First-principles data

low-cristobalite SiO2(101) (single-silanol coverage: 4.9 nm⁻²), band of the O-H stretch of OH bonded to Hf and Si (one mode per cell) at the reacting site before the step Hf-O-H* + Ti(OMe)4 → Hf-O-Ti(OMe)3* + MeOH (earlier: HfCl4 binds at O-H and loses Cl as HCl, then H2O replaces the grafted group's Cl with OH, releasing HCl (three times)), 1.6 nm² cell | r2SCAN+rVV10 | mean length of the stretching bonds: 0.969 Å | Cartesian force constant between the bond's two atoms (along the bond): 46.2 eV/Å²